Calculated properties

Calculations on InSb₂Te₃Se (space group Pm, monoclinic) with r²SCAN+D3(BJ) (remark: doubtful: it includes the strain energy of another functional's geometry) yield an enthalpy of formation of -0.21 eV atom⁻¹.
With r²SCAN+rVV10, we obtain for Ir₂Cr (space group Cmcm, orthorhombic) an enthalpy of formation of -0.13 eV atom⁻¹.
With PET-MAD-S 1.6 (machine-learned potential), we obtain for K₄RbCsBr₆ (space group C2/m, monoclinic) an enthalpy of formation of -2.10 eV atom⁻¹.
With WC, we obtain for Bi₃Au₃Ba (space group P6₃/m, hexagonal) (remark: doubtful: it includes the strain energy of another functional's geometry) an enthalpy of formation of -0.35 eV atom⁻¹.
Calculations on SnCo₂Hf₄Sb (space group P1̄, triclinic) with r2SCAN yield an enthalpy of formation of -0.41 eV atom⁻¹.
With PET-MAD-S 1.6 (machine-learned potential), we obtain for CuSbSF2 (space group Cmcm) an enthalpy of formation of -1.34 eV atom⁻¹.
With r2SCAN, we obtain for Co₄TiGe₆ (space group I4̄2m, tetragonal) an enthalpy of formation of -0.13 eV atom⁻¹.
Calculations on PtGaGe (space group F-43m) with HSE06 (remark: doubtful: it includes the strain energy of another functional's geometry) yield an enthalpy of formation of -0.57 eV atom⁻¹.
Calculations on GaCo₃Fe₂ (space group P3̄m1, trigonal) with r2SCAN yield an enthalpy of formation of -0.27 eV atom⁻¹.
Calculations on BiTi₃ (space group I4/mcm, tetragonal) with LDA (remark: doubtful: it includes the strain energy of another functional's geometry) yield an enthalpy of formation of -0.12 eV atom⁻¹.
Calculations on Hf4VC5 (space group I4/mmm) with PET-MAD-S 1.6 (machine-learned potential) yield an enthalpy of formation of -0.95 eV atom⁻¹.
Calculations on Ag₅Au₂Pd (space group Pbam, orthorhombic) with PET-OMat-S (machine-learned potential) yield an enthalpy of formation of -0.08 eV atom⁻¹.